TaW2Mo in P2/m | EAM (force field) | volume: 16.3 Å³/atom
Li2TaNbO6 in R3, at 9 GPa | DFT (PBEsol) | lattice constant a: 5.102 Å | lattice constant c: 13.48 Å | density: 6.289 g/cm³ | mean distance to the nearest neighbour: 1.916 Å | shortest distance from Ta to its first shell of neighbours: 1.894 Å | longest distance from Ta to its first shell of neighbours: 2.074 Å
AuSbV2O7 in C2, +1.5% biaxial strain in the (001) plane | DFT (PBEsol) | longest distance from Au to its first shell of neighbours: 2.010 Å | strain normal to the (001) plane: -0.783 %
GaB2N3 in Fmm2 | rVV10 | mean electron mass: 0.55 m_e